Computed values

Formula; Case; Method; Remark; Quadrupole coupling C_Q of ¹⁷O [MHz]; Field-gradient asymmetry η
amorphous-phase InGaZnO4; "O atom (bonded to 3 In and 1 Ga; 2.94 Å from the defect) at interstitial H (charge -1; as a hydroxyl; nearest metals In at 2.4 Å, Zn at 2.5 Å, Ga at 2.6 Å, Zn at 2.9 Å and In at 3.0 Å)"; r²SCAN; "such values missed their lab check; a learned potential made the glass; the structure isn't a minimum in HSE06; it may ionize in a larger cell; metals trap two of the electrons, and in HSE06 such forms are almost never as stable as charge +1"; 3.74; 0.51